Q: What does r2SCAN give for an O atom (bonded to 1 In, 1 Ga and 1 Zn; to 2 In, 1 Ga and 1 Zn without the defect; 2.57 Å from the defect) at an O vacancy holding one H (charge -1; as H on metal; the missing O was bonded to 3 In and 1 Ga; nearest metals Ga at 2.0 Å, Ga at 2.2 Å, In at 2.3 Å, In at 2.3 Å and In at 2.9 Å) in amorphous-phase InGaZnO4 (remark: such values missed their lab check; a learned potential made the glass; metals trap two of the electrons, and in HSE06 such forms are almost never as stable as charge +1; includes a lasting rearrangement of the glass)?
A: The ¹⁷O quadrupole coupling constant (C_Q) is 5.09 MHz and the quadrupole asymmetry parameter η is 0.41.